Task: estimate the HSE06 result for Ti on Hf's site next to interstitial O in HfO2 (Pca21) (charge -1, spin 1/2, about C1 symmetry, nucleus: Hf with 8 O at 2.05 to 2.39 Å, 4.37 Å from the atom with the most spin) (remark: this charge is never the stable one; the electron may be partly the host's own).
Answer: ∫(ρ↑ − ρ↓) dV over the atom's Voronoi cell 0.011 electrons, p-orbital spin population in the atom's PAW sphere 0.001 electrons and integrated d spin density inside the atomic PAW sphere 0.008 electrons

Q: What does r²SCAN on HSE06 geometries give for In on Si's site in 4H-SiC (P63mc) (4H polytype, charge 0, spin 1/2, on the hexagonal site of Si, about C1 symmetry, nucleus: C with 4 Si at 1.88 to 1.89 Å, 6.39 Å from the atom with the most spin)?
A: The ∫(ρ↑ − ρ↓) dV over the atom's Voronoi cell is 0.074 electrons.

Task: estimate the PBEsol on HSE06 geometries result for substitutional Au paired with an interstitial vanadium atom in diamond cubic silicon (Fd-3m) (charge 0, spin 1, about C3v symmetry, nucleus: V with 9 Si at 2.46 to 2.75 Å and 1 Au at 2.58 Å, part of the defect and with the most spin).
Answer: ∫(ρ↑ − ρ↓) dV over the atom's Voronoi cell 1.338 electrons

Q: What does DD-PBE0 on HSE06 geometries give for La on Hf's site next to Y on Hf's site in HfZrO4 (Pc) (polar orthorhombic phase, Hf and Zr in alternate (001) planes, charge -1, spin 1/2, about C1 symmetry, nucleus: La with 8 O at 2.29 to 2.98 Å, part of the defect, 2.29 Å from the atom with the most spin) (remark: this charge is never the stable one)?
A: The ∫(ρ↑ − ρ↓) dV over the atom's Voronoi cell is 0.034 electrons.

Q: What does r²SCAN on HSE06 geometries give for Nb on C's site in C (Fd-3m) (charge 0, spin 1/2, about D2d symmetry, nucleus: C with 4 C at 1.53 to 1.55 Å, 4.39 Å from the atom with the most spin, mean of 8 alike)?
A: The ∫(ρ↑ − ρ↓) dV over the atom's Voronoi cell is 0.001 electrons.